DFT results

## BaSrZr2As4O16 (C2/m)
PBEsol results
remark: doubtful: the cell and its end members may not have kept one structure
energy relative to the composition-weighted average of BaZrAs2O8 and SrZrAs2O8 in their C2/m forms: 3.589 meV per atom